DFT results

crystal; space group; system; theory; remark; cell volume per atom [Å^3/atom]
K2Li2HfS4; C2/m; -; r²SCAN; -; 21.3
monoclinic PtTe2O8; C2/m; -; rev-vdW-DF2; doubtful: two programs disagree under rev-vdW-DF2; 14.9
1:2 ordered perovskite barium nickel niobate; -; -0.75% [11-20] uniaxial strain; GGA-PBEsol; -; 13.2
CuNiO2; I4122; +3% biaxial strain in the (100) plane; HSE; -; 10.3